formula & case & functional & remark & integrated IR absorption intensity per cell, polarised along the surface normal [km/mol] \\
\hline
otherwise unpassivated Si(001)-2×1 surface & band of the Ge-H stretch of GeH bonded to three Si (one mode per cell) at the reacting site before the step Cl* + H* → HCl(g) (at neighbouring atoms of two dimers in one row (Ge-Cl and Ge-H)), 2.4 nm² per periodic cell & r²SCAN+rVV10 & not checked against measurements; this method's intensities are noisy on Si and Ge, and weak ones by twofold or more & 15 \\